Computed values

The (10-10) surface of MgIn2 [P-62m] (4.8 Å film) was studied in DFT-PBEsol, where its surface energy equals 0.61 J/m². The (001) surface of TaRh [P4/nmm] (11.9 Å film) was studied in SevenNet-0 (machine-learned potential), where its surface energy equals 2.83 J/m². The (10$\bar{1}$0) surface of Sc$_{4}$RhAu$_{2}$Ag intermetallic [No. 166] (4.1 Å film) was studied in HISS (remark: doubtful: it includes the strain energy of another functional's geometry), where its surface energy equals 1.41 J/m². Within DFT-PBEsol, the (10$\bar{1}$0) surface of LaScNi$_{2}$Sn$_{2}$ intermetallic [No. 164] (15.3 Å film) is found to have a surface energy of 1.72 J/m². The (110) surface of Sc2RuNi [Fm-3m] (6.7 Å film) was studied in DFT (r2SCAN), where its surface energy equals 1.89 J/m². Ru(10$\bar{1}$1) surface (4.1 Å film) was studied in PET-OMat-S (machine-learned potential), where its surface energy equals 2.76 J/m². Within DFT (r2SCAN), the (010) surface of Sr2Sc2O5 [C2/m] (8.2 Å film) is found to have a surface energy of 1.09 J/m². Within DFT (r2SCAN), the (10$\bar{1}$0) surface of InN (indium nitride) (12.3 Å film) is found to have a surface energy of 1.44 J/m². The (100) surface of Ti2Ge [P4/nmm] (11.0 Å film) was studied in MACE-MPA-0 (machine-learned potential), where its surface energy equals 1.92 J/m². Within DFT-PBEsol, Ta$_{2}$V$_{2}$CN$_{3}$(11$\bar{2}$0) surface [No. 156] (7.8 Å film) is found to have a surface energy of 1.73 J/m². The (100) surface of HfNi$_{2}$Si$_{2}$ (hafnium nickel silicide) [No. 129] (5.5 Å film) was studied in DFT (LDA) (remark: doubtful: it includes the strain energy of another functional's geometry), where its surface energy equals 2.45 J/m². The (110) surface of ZrGeO4 [I41/amd] (11.9 Å film) was studied in SevenNet-l3i5+D3(BJ) (machine-learned potential), where its surface energy equals 1.35 J/m².